[GGA-PBEsol] In3GaTe4 (P-1), (010) surface, 7.0 Å film: surface energy = 0.50 J/m2
[GGA-PBE] CoPtSi2 (P21), (001) surface, 9.6 Å film: surface energy = 1.07 J/m2
[PW91] W2Mo (Fmmm), (001) surface, 13.4 Å film: surface energy = 3.09 J/m2
[PET-OMat-S (machine-learned potential)] antifluorite Li₂Se, (1 1 1) surface, film 10.3 angstroms in thickness: surface energy = 0.28 J/m2